DFT results

MgPt6Cu [Fm-3m] by WC (remark: doubtful) -> density of states within about 0.2 eV of the Fermi level 0.822 states/eV per atom
F3KLi2 [I4/mmm] by rSCAN -> computed band gap 7.78 eV
AsGaInP [P3m1] by HSE06 -> computed band gap 0.82 eV
MnPbRhTi [F-43m] by PBEsol -> density of states within about 0.2 eV of the Fermi level 0.442 states/eV per atom, mean Fermi velocity 1.520 10⁵ m/s, shear modulus (Hill average) 75.71 GPa, Young's modulus (Hill average) 200.4 GPa, elastic constant C11 277.8 GPa, elastic constant C12 144.4 GPa
AgIn3P2Te2 [P-4m2] by GAM -> energy of formation -0.12 eV/atom
HfZrB2 [P4/mmm] by PBEsol (remark: without LO-TO splitting) -> top optical phonon 557 cm-1
CdCu2GeS2Te2 [Fmm2] by LDA -> volume 22.6 Å³/atom
ScAlN2 [Cm], on the lattice of ScGaN2 by PET-MAD-S 1.6 (machine-learned potential) -> lowest optical phonon at the zone centre (negative if imaginary) 154.3 cm⁻¹
Cd3Se2Te3Zn2 [Imm2], +2% biaxial strain in the (010) plane by r2SCAN -> energy relative to the unstrained cell 6.011 meV/atom, mean in-plane stress, positive in tension 1.599 GPa
GdGe2LiPt [I-4m2] by SevenNet-l3i5 (machine-learned potential) -> energy of formation -0.82 eV/atom
Al3NP2 [P3m1], -2% biaxial strain in the (0001) plane by HSE06 -> computed band gap 0.76 eV
Sn2PtS3Se3 [P3m1], +1.2% uniaxial strain along [0001] by r2SCAN+D3(BJ) (remark: without LO-TO splitting) -> top optical phonon 338 cm-1
BaS6W2 [C2/m] by PBEsol -> volume 24.3 Å³/atom
Rb2Se3Si [P-1] by r2SCAN -> hole mass (harmonic mean over directions) 1.743 m_e, highest zone-centre vibration of the computed cell 468.5 cm⁻¹
CdCu2Se2SiTe2 [C2] by SevenNet-0+D3(BJ) (machine-learned potential) -> energy of formation -0.23 eV/atom
Cu2O2ScTe2Y [P4mm] by MACE-MPA-0 (machine-learned potential) -> lowest optical phonon at the zone centre (negative if imaginary) 37.76 cm⁻¹
Cl4InK2Tl [P2/m] by HSE06 -> volume 33.2 Å³/atom
Al2NbTa3V6 [R3m] by PET-OMat-S (machine-learned potential) -> shear modulus (Hill average) 64.35 GPa, Young's modulus (Hill average) 171.5 GPa, highest zone-centre vibration of the computed cell 451.8 cm⁻¹, energy of mixing from Nb2V3Al and Ta2V3Al in the R-3m structure -0.670 meV/atom, Poisson's ratio (Hill average) 0.333, longitudinal speed of sound in a polycrystal 5.339 km/s
La2MgY [P4mm], +0.8% biaxial strain in the (001) plane by r2SCAN -> volume 33.0 Å³/atom
orthorhombic perovskite LaO3Y, -1.2% biaxial strain in the (001) plane by GW (G0W0@PBEsol) -> computed band gap 7.41 eV
Ge3Mo2 [I4/mmm] by HSE06 -> lowest optical phonon at the zone centre (negative if imaginary) 114.9 cm⁻¹
Ba2Ca4Sr3Mg3 [C2/m] by HSE06 -> computed band gap 0.00 eV
Ge9C [R3m], on the lattice of Si9C by r2SCAN+rVV10+SOC -> density of states within about 0.2 eV of the Fermi level 0.055 states/eV per atom
InSe [C2/m], -1.5% uniaxial strain along [001] by HSE06+D3 -> volume 27.9 Å³/atom
AgGaPt2 [I4/mmm] by MS2 -> density of states within about 0.2 eV of the Fermi level 0.262 states/eV per atom, mean Fermi velocity 9.637 10⁵ m/s
α-quartz GeO2 [P3121], +1.6% uniaxial strain along [1-100], other dimensions held by HSE06 -> computed smallest direct gap 5.506 eV; vs experimental value: unstrained GeO2 (hexagonal, quartz type, P3121): band gap 6.6 eV
TlBr2I [C2/m] by HSE06 -> computed smallest direct gap 2.814 eV
Cl8Ge3Si [Pm] by r2SCAN+D3(BJ) -> energy of formation -0.99 eV/atom
Ca2GaO6Pt [R-3], at 4 GPa by PBEsol -> volume 11.0 Å³/atom
Au3Ga [Pm-3m] by MS2 -> density of states within about 0.4 eV of the Fermi level 0.376 states/eV per atom
CdTe, +2% biaxial strain in the (110) plane by vdW-DF-cx -> computed smallest direct gap 0.386 eV; vs experimental value: unstrained CdTe (zinc blende, F-43m): band gap 1.5 eV
NbAgRu [P63/mmc] by PBEsol -> volume 15.8 Å³/atom